Calculated properties

interstitial oxygen near the interface between amorphous HfO2 and the underlying amorphous InGa3Zn2O8, 0.7 Å from interface 1 in a-HfO2, bonded to 1 O for q = +2 and to 2 Hf + 2 Zn for q = -2
functional: DFT-r2SCAN
remark: one site in one model; shallow levels aren't counted; includes a wider rearrangement of the stack; its depth differs with its charge
energetically favored charge state with the Fermi level at the top of the valence band of amorphous InGa3Zn2O8: 1 e
equilibrium defect charge in the n-type limit, EF = EC of amorphous InGa3Zn2O8: -2 e